Computed values

In the lab, Si0.5Ge0.5 (alloy, amorphous) shows an optical gap of 1.43 eV (film, hydrogenated a-Si,Ge:H, about 50 at.% Ge, magnetron sputtered, Tauc plot). The As_Ge defect (site 3 of 5) in monoclinic ordered Si0.5Ge0.5 (Cm) (10% As) was studied in PBE, where its calculated largest gap near E_F equals 0.345 eV and its calculated energy of the lowest unoccupied state relative to the highest occupied state equals 0.000 eV.
Within r2SCAN, trigonal Al1 Cu1 Ni1 (P3m1) is found to have a calculated bandgap energy of 0.0 eV.
The (11-20) surface of In2NP (P3m1) (5.8 Å film) was studied in r2SCAN, where its electron affinity equals 4.6 eV.
Within SCAN, Al3Sb2As (P3m1) is found to have a calculated smallest valence-to-conduction band gap at the same k-point of 0.636 eV.
Experiment gives Ag (Fm-3m) a mean surface energy of 1.13 J/m² (solid-vapor interface). Within r2SCAN, a cubic Ag(111) slab (Fm-3m) (9.6 Å film) (remark: doubtful: it includes the strain energy of another functional's geometry) is found to have a surface energy γ of 0.9 J m⁻².
The Te_Se^0 defect (site 1 of 2) in monoclinic ordered CdS0.25Se0.5Te0.25 (Pm) (32-atom cell) was studied in PBE0, where its calculated largest gap near E_F equals 1.961 eV and its calculated energy of the lowest unoccupied state relative to the highest occupied state equals 1.961 eV.
rhombohedral Bi3 Pt2 Sb1 (R-3) was studied in PBEsol, where its average volume per atom equals 25 A^3/atom.
Within PBE, In2O3 (C2/m) is found to have an In–neighbour distance averaged over the 4 closest atoms of 2.150 Å.
A (100) film of O2 V1 (about 9 Å thick) was studied in PBE, where its D(E) averaged from about 0.2 eV below to about 0.2 eV above E_F equals 0.402 states/eV per atom, its spin polarisation in the vicinity of the Fermi level equals 97.68 % and its maximum atom-resolved spin moment equals 1.075 μB.
Within r2SCAN, the H_i^0 defect in orthorhombic B1 Ni1 (Cmcm) (24-atom cell) is found to have a D(E) averaged from about 0.4 eV below to about 0.4 eV above E_F of 0.310 states/eV per atom.
Within PBEsol, Ba3Sr2Ta2Nb2O15 (P3m1) is found to have an average volume per atom of 14 A^3/atom.
an orthorhombic ordered Zr0.5Ti0.5O2(100) slab (Pmn21) (7.8 Å film) was studied in HSE06, where its ionization potential (IP) equals 8.4 eV.